magnesium–sulfur neutral-atom pair in isolation, lowest state found, E(AB) − E(A) − E(B) by scalar-relativistic CCSD(T) (remark: not checked against measurements) → interatomic potential at 1.5 Å 5.798 eV, interatomic potential at 1.6 Å 2.755 eV, interatomic potential at 1.8 Å -0.635 eV, interatomic potential at 2 Å -1.859 eV
oxygen–xenon neutral-atom pair in isolation, lowest state found, E(AB) − E(A) − E(B) by scalar-relativistic LDA (remark: not checked against measurements) → interatomic potential at 0.5 Å 857.5 eV, interatomic potential at 0.6 Å 488.3 eV, interatomic potential at 0.7 Å 296.6 eV, interatomic potential at 0.8 Å 186.1 eV, interatomic potential at 0.9 Å 115.8 eV, interatomic potential at 1 Å 69.93 eV